Computed values

Q: What does RPBE give for an adsorbed Pt monomer on compressively strained Ru(0001) (1.5%, biaxial) (remark: the same calculation in r2SCAN+rVV10 missed its lab check on metal adatoms)?
A: The ΔE_ads from the free atom (negative = exothermic) is -4.585 eV.